Calculated properties

According to r2SCAN, Mn at the Σ7 (321)[-111] symmetric tilt grain boundary in bcc Mo (substituting for Mo, 1.08 solute atoms per nm²) (remark: the functionals differ on the solute's moment) has a m_Mn, magnetic moment of the Mn solute of 2.77 μB.
At the LDA level, Mn substituting for Al at the Σ11 (113)[1-10] symmetric tilt grain boundary in L12 Al3Sc (1.81 solute atoms per nm²) shows a m_Mn, magnetic moment of the Mn solute of 2.97 μB.